AlP (aluminum monophosphide) (P4/nmm, #129)
functional: r2SCAN+rVV10
magnetic moment per atom: 0.0 μB per atom

Au1 Br12 Na3 Te2 (P-1)
functional: r2SCAN+rVV10
magnetic moment per atom: 0.0 μB per atom